First-principles data

| compound | case | theory | remark | fragmentation energy at 0 K [eV] |
|---|---|---|---|---|
| gas-phase release of a singly charged chlorine cation from AlF2Cl⁺ to form AlF2 | - | ωB97M-V//ωB97X-D3(BJ) | not checked against measurements | 5.83 |
| gas-phase reaction C2F5COF⁻ → CF2CF2CFO⁻ + F | parent molecule: pentafluoropropionyl fluoride | ωB97M-V//ωB97X-D3(BJ) | not checked against measurements | 3.72 |
| dissociation of Si(SH)3⁺ into Si(SH)2 and SH⁺ in the gas phase | - | ωB97M-V//ωB97X-D3(BJ) | not checked against measurements | 5.62 |
| gas-phase fragmentation of precursor ion RhBr(CO)⁺ to product ion RhBr⁺ and neutral CO | - | ωB97M-V//ωB97X-D3(BJ) | not checked against measurements | 1.48 |
| gas-phase dissociation Ru(allyl)2(cod)⁺ → Ru(allyl)2⁺ + cod | cod: 1,5-cyclooctadiene | ωB97M-V//ωB97X-D3(BJ) | not checked against measurements | 2.00 |
| gas-phase reaction SiHFBrI⁻ → SiHFI⁻ + Br | - | ωB97M-V//ωB97X-D3(BJ) | not checked against measurements | 2.43 |
| gas-phase dissociation BF3(NH3)⁺ (in loosely held pieces) → BF2(NH3) + F⁺ | - | ωB97M-V//ωB97X-D3(BJ) | not checked against measurements | 14.22 |
| gas-phase dissociation VCl3(SMe)⁻ → VCl2(SMe) + Cl⁻ | - | ωB97M-V//ωB97X-D3(BJ) | not checked against measurements; far from the other functionals | 3.25 |
| the gas-phase dissociation Ta(O)H⁻ → TaH⁻ + O | - | ωB97M-V//ωB97X-D3(BJ) | not checked against measurements | 8.47 |
| the gas-phase dissociation isoprene⁺ → CH3C(CH2)CHCH⁺ (rearranged) + H | parent molecule: 2-methyl-1,3-butadiene | ωB97M-V//ωB97X-D3(BJ) | not checked against measurements | 2.88 |
| gas-phase dissociation InH(NMe2)2⁻ → In(NMe2)2⁻ + H | - | ωB97M-V//ωB97X-D3(BJ) | not checked against measurements | 1.54 |
| gas-phase dissociation TaCpCl4⁺ → TaCl4⁺ + Cp | - | ωB97M-V//ωB97X-D3(BJ) | not checked against measurements | 0.88 |
| gas-phase release of a singly charged chlorine cation from RhF2Cl⁺ to form RhF2 | - | ωB97M-V//ωB97X-D3(BJ) | not checked against measurements | 3.78 |
| the gas-phase dissociation SeCl(NHMe)⁺ → SeCl + NHMe⁺ (rearranged) | - | ωB97M-V//ωB97X-D3(BJ) | not checked against measurements | -0.02 |
| the gas-phase dissociation nPr⁺ (rearranged) → C2H5 + CH2⁺ | parent molecule: propyl radical | ωB97M-V//ωB97X-D3(BJ) | not checked against measurements | 7.38 |
| gas-phase fragmentation of precursor ion Rh(CO)4⁺ to product ion Rh(CO)3⁺ and neutral CO | - | ωB97M-V//ωB97X-D3(BJ) | not checked against measurements; far from the other functionals | 1.68 |
| gas-phase dissociation AlF3(py)⁻ → AlF2(py)⁻ + F | py: pyridine | ωB97M-V//ωB97X-D3(BJ) | not checked against measurements; a ground state's spin is unsure; spin-contaminated | 7.33 |
| gas-phase fragmentation of precursor ion Al(NCO)2⁺ to product ion Al(NCO)⁺ and neutral NCO | - | ωB97M-V//ωB97X-D3(BJ) | not checked against measurements | 4.76 |
| reaction MoBr2(CO)3⁺(g) → MoBr(CO)3⁺(g) + Br(g) | - | ωB97M-V//ωB97X-D3(BJ) | not checked against measurements; far from the other functionals | 2.58 |
| the gas-phase dissociation Sn(allyl)Cl3⁻ (in loosely held pieces) → Sn(allyl)Cl2⁻ + Cl | - | ωB97M-V//ωB97X-D3(BJ) | not checked against measurements | 2.44 |
| gas-phase dissociation MoCl3(NEt2)⁺ → MoCl2(NEt2)⁺ (rearranged) + Cl | - | ωB97M-V//ωB97X-D3(BJ) | not checked against measurements | 3.47 |
| the gas-phase dissociation WOS⁺ → WS + O⁺ | - | ωB97M-V//ωB97X-D3(BJ) | not checked against measurements; a ground state's spin is unsure | 12.24 |
| the gas-phase dissociation AlH2(SiMe3)⁻ → AlH2 + SiMe3⁻ | - | ωB97M-V//ωB97X-D3(BJ) | not checked against measurements | 2.62 |
| gas-phase dissociation BH3(thf)⁻ (in loosely held pieces) → BH2(thf)⁻ (as loosely held pieces) + H | thf: tetrahydrofuran | ωB97M-V//ωB97X-D3(BJ) | not checked against measurements; a ground state's spin is unsure; the ion is at best metastable; a dipole-bound anion wouldn't show in this basis | 4.30 |